Computed values

We ran PBEsol+DMFT on a slab cut parallel to the (0001) plane of Al₂Ti₆O (thickness t ≈ 9 Å (ordered-cell indices), Sn substitution at the outermost Ti sites) and found that its max. long-lived d moment (PM state) is 0.184 μ_B, its max. d-shell μ_inst is 1.608 μ_B and its quasiparticle mass renormalization is 1.153. When barium-site lanthanum in Cu₄BaO₄ (P4/nbm) (1 out of 4) is calculated with PBEsol+DMFT, the max. long-lived d moment (PM state) is 0.009 μ_B and the max. d-shell μ_inst is 0.331 μ_B.